Simulation summary

PdNiGe (P4/nmm) by HSE → D(E) averaged from about 0.4 eV below to about 0.4 eV above E<sub>F</sub> 0.143 states/eV per atom
Sc2VRh5B2 (P4/mbm) by r²SCAN → D(E) averaged from about 0.4 eV below to about 0.4 eV above E<sub>F</sub> 0.391 states/eV per atom, spin polarization P close to the Fermi level 38.93 %, largest local magnetic moment (spin contribution) 1.330 μB